First-principles data

the Y-Rh-Ir compound Y₄RhIr₃ [P4/mmm] was studied in r²SCAN, where its stiffness matrix element C11 equals 200 GPa, its stiffness matrix element C12 equals 90.0 GPa, its stiffness matrix element C13 equals 110 GPa, its stiffness matrix element C33 equals 171 GPa, its stiffness matrix element C44 equals 51.2 GPa and its stiffness matrix element C66 equals 38.9 GPa.
Within r²SCAN, Sr2NiIr3Ge4 [P-4m2] is found to have a stiffness matrix element C66 of 24.0 GPa.
Within r²SCAN, La3Ni7Ru2 [R-3m] is found to have a stiffness matrix element C12 of 116 GPa, a stiffness matrix element C13 of 85.4 GPa, a stiffness matrix element C44 of 46.5 GPa and a stiffness matrix element C14 of 2.1 GPa.
strontium zinc silicide (SrZnSi₂) [Cmcm] was studied in r²SCAN, where its stiffness matrix element C44 equals 58.1 GPa.
the Hf-Ru-Rh-Sn compound HfRuRhSn [I4̄m2] was studied in r²SCAN, where its stiffness matrix element C11 equals 309 GPa, its stiffness matrix element C12 equals 153 GPa, its stiffness matrix element C13 equals 154 GPa, its stiffness matrix element C33 equals 313 GPa, its stiffness matrix element C44 equals 101 GPa and its stiffness matrix element C66 equals 142 GPa.
barium palladium scandium sulfide (BaPdScS₃) [Cmcm] was studied in r²SCAN, where its stiffness matrix element C11 equals 104 GPa and its stiffness matrix element C13 equals 36.7 GPa.
PrNiGe [Pnma] was studied in r²SCAN, where its stiffness matrix element C11 equals 101 GPa.
the Ba-Rh-Pd-Sn compound Ba₂Rh₃PdSn₄ [P4̄m2] was studied in r²SCAN, where its stiffness matrix element C44 equals 6.6 GPa and its stiffness matrix element C66 equals 9.6 GPa.